{"formula": "Ta2Te2O11", "sg": "No. 62", "xc": "r²SCAN", "magnetic moment per atom [Bohr magnetons per atom]": 0.00}
{"formula": "RbSc9Zr4O2 (rubidium scandium zirconium oxide)", "sg": "No. 187", "xc": "r²SCAN", "remark": "the magnetic order is undecided", "magnetic moment per atom [Bohr magnetons per atom]": 0.18}
{"formula": "zinc metaborate", "sg": "No. 82", "xc": "HSE", "magnetic moment per atom [Bohr magnetons per atom]": 0.00}
{"formula": "potassium fluoride", "sg": "No. 225", "xc": "GGA-PBEsol", "magnetic moment per atom [Bohr magnetons per atom]": 0.00}
{"formula": "CsSi25As3", "sg": "P3m1", "xc": "r²SCAN", "magnetic moment per atom [Bohr magnetons per atom]": 0.00}
{"formula": "Sr3Ge2O7", "sg": "No. 139", "xc": "r²SCAN", "magnetic moment per atom [Bohr magnetons per atom]": 0.00}
{"formula": "MnAl2GeN4", "sg": "No. 31", "xc": "r²SCAN", "magnetic moment per atom [Bohr magnetons per atom]": 0.00}
{"formula": "Lu3Al5O12", "sg": "Ia-3d", "xc": "HSE", "magnetic moment per atom [Bohr magnetons per atom]": 0.00}
{"formula": "Pd-Ag-Hg compound Pd4AgHg3", "sg": "No. 65", "xc": "r²SCAN", "magnetic moment per atom [Bohr magnetons per atom]": 0.00}
{"formula": "Rb2CaHfO4 (rubidium calcium hafnium oxide)", "sg": "No. 57", "xc": "r²SCAN+rVV10", "magnetic moment per atom [Bohr magnetons per atom]": 0.00}
{"formula": "TiTe4 (titanium telluride)", "sg": "No. 124", "xc": "r²SCAN", "magnetic moment per atom [Bohr magnetons per atom]": 0.00}
{"formula": "Al7O9N", "sg": "No. 12", "xc": "r²SCAN", "magnetic moment per atom [Bohr magnetons per atom]": 0.00}
{"formula": "LiCd5InS7", "sg": "Pm", "xc": "HSEsol", "magnetic moment per atom [Bohr magnetons per atom]": 0.00}
{"formula": "W4CoSi (tungsten cobalt silicide)", "sg": "No. 124", "xc": "r²SCAN", "magnetic moment per atom [Bohr magnetons per atom]": 0.00}
{"formula": "BaSrCa5Bi2SiO6", "sg": "No. 38", "xc": "r²SCAN", "magnetic moment per atom [Bohr magnetons per atom]": 0.00}
{"formula": "CsSc12Se15 (cesium scandium selenide)", "sg": "No. 189", "xc": "r²SCAN", "magnetic moment per atom [Bohr magnetons per atom]": 0.00}
{"formula": "Sc3Zr7C9 (scandium zirconium carbide)", "sg": "No. 1", "xc": "r²SCAN", "magnetic moment per atom [Bohr magnetons per atom]": 0.05}
{"formula": "Sc3Ti3N5", "sg": "Cm", "xc": "r²SCAN", "magnetic moment per atom [Bohr magnetons per atom]": 0.00}
{"formula": "Li4Hg29Mn2Se32", "sg": "Cm", "xc": "r²SCAN+rVV10", "magnetic moment per atom [Bohr magnetons per atom]": 0.00}
{"formula": "Al3H6B2C3P5O20", "sg": "No. 4", "xc": "HSE", "magnetic moment per atom [Bohr magnetons per atom]": 0.00}
{"formula": "NaRhBi", "sg": "I4/mmm", "xc": "r²SCAN+rVV10", "magnetic moment per atom [Bohr magnetons per atom]": 0.00}
{"formula": "orthoenstatite magnesium metasilicate", "xc": "r²SCAN", "magnetic moment per atom [Bohr magnetons per atom]": 0.00}
{"formula": "La2Pt2O5 (lanthanum platinum oxide)", "sg": "No. 84", "xc": "r²SCAN", "magnetic moment per atom [Bohr magnetons per atom]": 0.00}
{"formula": "Ge11Si6", "sg": "I-4", "xc": "HSE", "magnetic moment per atom [Bohr magnetons per atom]": 0.00}
{"formula": "ZrCoSi (zirconium cobalt silicide)", "sg": "No. 62", "xc": "GGA-PBEsol", "magnetic moment per atom [Bohr magnetons per atom]": 0.00}
{"formula": "K4Cu2Te2S", "sg": "No. 121", "xc": "r²SCAN", "magnetic moment per atom [Bohr magnetons per atom]": 0.00}
{"formula": "KNiVS4", "sg": "P42/mnm", "xc": "r²SCAN+U+rVV10", "magnetic moment per atom [Bohr magnetons per atom]": 0.00}
{"formula": "YHf2VO8 (yttrium hafnium vanadium oxide)", "sg": "No. 23", "xc": "r²SCAN", "magnetic moment per atom [Bohr magnetons per atom]": 0.00}
{"formula": "CuMg8Ni15O24 (copper magnesium nickel oxide)", "sg": "No. 35", "xc": "r²SCAN+U", "remark": "the magnetic order is undecided", "magnetic moment per atom [Bohr magnetons per atom]": 0.02}
{"formula": "Lu5Ge3 (lutetium germanide)", "sg": "No. 193", "xc": "r²SCAN", "magnetic moment per atom [Bohr magnetons per atom]": 0.00}
{"formula": "Sr3Ag2S4", "sg": "P63mc", "xc": "r²SCAN+rVV10", "magnetic moment per atom [Bohr magnetons per atom]": 0.00}
{"formula": "Zn3BeTe4", "sg": "P-43m", "xc": "HSEsol", "magnetic moment per atom [Bohr magnetons per atom]": 0.00}